| Formula | Space group | System | Functional | Result | measured |
|---|---|---|---|---|---|
| orthorhombic Li$_{4}$C$_{2}$PN$_{3}$ | #38 | - | DFT (PBEsol) | a-axis lattice constant 5.690 Å; cell parameter along the b axis 5.631 Å; unit-cell edge length c 8.967 Å; ρ 1.442 g/cm3; ⟨d$_{NN}$⟩ 1.607 Å; shortest C–neighbor distance in the first coordination shell 1.218 Å | - |
| tetragonal ZrTiO$_{4}$ | #115 | at 6 GPa | DFT (PBEsol) | a-axis lattice constant 3.455 Å; unit-cell edge length c 5.068 Å; ρ 5.576 g/cm3; ⟨d$_{NN}$⟩ 1.979 Å; shortest Zr–neighbor distance in the first coordination shell 2.008 Å; distance from zirconium to the furthest atom in its first coordination sphere 2.008 Å | ZrTiO4 (orthorhombic, Pbcn) at ambient pressure: density 5.15 g/cm³ (theoretical density from unit cell) |
| orthorhombic YSc$_{2}$Ga$_{2}$N$_{5}$ | #44 | +0.8% uniaxial strain along [001] | DFT (r2SCAN) | a-axis lattice constant 3.159 Å; cell parameter along the b axis 4.567 Å; unit-cell edge length c 15.89 Å; ρ 5.625 g/cm3; ⟨d$_{NN}$⟩ 2.180 Å; shortest Y–neighbor distance in the first coordination shell 2.284 Å | - |
| Li4MgGeO4 | C2/m | at 5 GPa | DFT (PBEsol) | a-axis lattice constant 11.23 Å; cell parameter along the b axis 2.936 Å; unit-cell edge length c 5.526 Å; ρ 3.554 g/cm3; ⟨d$_{NN}$⟩ 1.945 Å; shortest Li–neighbor distance in the first coordination shell 1.889 Å | - |
| monoclinic Y$_{2}$ScInN$_{4}$ | #8 | - | DFT (PBE) | a-axis lattice constant 11.15 Å; cell parameter along the b axis 3.380 Å; unit-cell edge length c 5.839 Å; ρ 6.020 g/cm3; ⟨d$_{NN}$⟩ 2.321 Å; cell angle beta (conventional cell) 99.24 degrees | - |
| tetragonal Cs$_{2}$NaLaCl$_{6}$ | #123 | at 8 GPa | DFT (r2SCAN) | a-axis lattice constant 7.178 Å; unit-cell edge length c 5.249 Å; ρ 3.933 g/cm3; ⟨d$_{NN}$⟩ 2.732 Å | Cs2NaLaCl6 (elpasolite, Fm-3m): density 3.26 g/cm³ (single crystal, Ce-doped) |
| orthorhombic Pb$_{2}$ZrTiO$_{6}$ | #25 | +3% biaxial strain in the (001) plane | DFT (PBEsol) | a-axis lattice constant 4.133 Å; cell parameter along the b axis 8.179 Å; unit-cell edge length c 4.071 Å; ρ 7.840 g/cm3 | - |
| tetragonal TaWCo$_{6}$ | #123 | -1.2% uniaxial strain along [110] | DFT (PBE) | a-axis lattice constant 3.593 Å; unit-cell edge length c 7.265 Å; ρ 12.72 g/cm3; ⟨d$_{NN}$⟩ 2.524 Å; shortest Ta–neighbor distance in the first coordination shell 2.524 Å; distance from tantalum to the furthest atom in its first coordination sphere 2.586 Å | - |